Calculated properties

[r2SCAN meta-GGA] amorphous InGaZnO₄, Zn atom (bonded to 5 O; to 4 O without the defect; 3.83 Å from the defect) at an O vacancy holding two H (charge 0; as two H on metals; the missing O was bonded to 3 In and 1 Zn; nearest metals In at 2.1 Å, In at 2.3 Å, Zn at 2.3 Å, In at 2.4 Å and Zn at 2.9 Å) (remark: such values missed their lab check; a learned potential made the glass; includes a lasting rearrangement of the glass): electric quadrupole interaction constant C_Q(⁶⁷Zn) = -23.0 MHz, η_Q = 0.58
[r2SCAN meta-GGA] amorphous phase of In-Ga-Zn-O with 2:1:2 cation stoichiometry, Zn atom (bonded to 4 O at 1.82 to 2.32 Å), defect-free, quenched sample 2 (remark: such values missed their lab check; a learned potential made the glass): electric quadrupole interaction constant C_Q(⁶⁷Zn) = -38.8 MHz, η_Q = 0.75
[HSE06 on r2SCAN geometries] amorphous phase of In-Ga-Zn-O with 1:2:1 cation stoichiometry, Zn atom (bonded to 4 O; 3.90 Å from the defect) (the higher in coupling of 2 such) at an O vacancy (charge +2; the missing O was bonded to 1 In, 2 Ga and 1 Zn; nearest metals Ga at 2.4 Å, Zn at 2.5 Å, In at 2.5 Å, Ga at 2.8 Å and Ga at 3.6 Å) (remark: such values missed their lab check; a learned potential made the glass): electric quadrupole interaction constant C_Q(⁶⁷Zn) = 23.2 MHz
[r2SCAN meta-GGA] amorphous phase of In-Ga-Zn-O with 2:1:3 cation stoichiometry, Zn atom (bonded to 5 O; 3.11 Å from the defect) at an O vacancy (charge 0; the missing O was bonded to 1 In and 2 Zn; nearest metals In at 1.2 Å, Zn at 2.3 Å, Zn at 2.4 Å, In at 3.0 Å and Zn at 3.1 Å) (remark: such values missed their lab check; a learned potential made the glass; includes a lasting rearrangement of the glass): electric quadrupole interaction constant C_Q(⁶⁷Zn) = -14.9 MHz, η_Q = 0.49
[r2SCAN meta-GGA] amorphous In-Zn oxide (In:Zn = 1:2), Zn atom (bonded to 4 O; 3.58 Å from the defect) at an O vacancy (charge +2; the missing O was bonded to 3 In and 1 Zn; nearest metals In at 2.3 Å, Zn at 2.5 Å, In at 2.7 Å, In at 3.2 Å and In at 3.3 Å) (remark: such values missed their lab check; a learned potential made the glass; the sign means little, as η is near 1): electric quadrupole interaction constant C_Q(⁶⁷Zn) = -24.0 MHz, η_Q = 0.93
[r2SCAN with semicore states] amorphous In-Zn oxide (In:Zn = 1:1), Zn atom (bonded to 4 O at 1.95 to 2.00 Å), defect-free, quenched sample 3 (remark: such values missed their lab check; a learned potential made the glass): electric quadrupole interaction constant C_Q(⁶⁷Zn) = 10.1 MHz
[r2SCAN meta-GGA] amorphous gallium-zinc oxide (2:1 Ga:Zn), Zn atom (bonded to 4 O at 1.92 to 2.09 Å), defect-free, quenched sample 1 (remark: such values missed their lab check; a learned potential made the glass): electric quadrupole interaction constant C_Q(⁶⁷Zn) = 25.0 MHz, η_Q = 0.40
[HSE06 on r2SCAN geometries] amorphous phase of In-Ga-Zn-O with 1:1:4 cation stoichiometry, Zn atom (bonded to 4 O; 2.50 Å from the defect) at interstitial H (charge +1; as a hydroxyl; nearest metals Zn at 2.5 Å, Zn at 2.5 Å, Zn at 2.6 Å, Zn at 2.7 Å and Ga at 3.2 Å) (remark: such values missed their lab check; a learned potential made the glass): electric quadrupole interaction constant C_Q(⁶⁷Zn) = -16.3 MHz